Calculated properties

- Cu2AlBS4 [I-4], Be at the B position (Be_B): r2SCAN with HSE06 band edges (remark: further charges may be stable) N_unpaired (q = 0) 1, N_unpaired (q = -1) 0.00
- BaTaF7 (barium tantalum fluoride) [Pa-3], W at the Ta position (W_Ta): r2SCAN with HSE06 band edges N_unpaired (q = +1) 0.00, N_unpaired (q = 0) 1, N_unpaired (q = -1) 2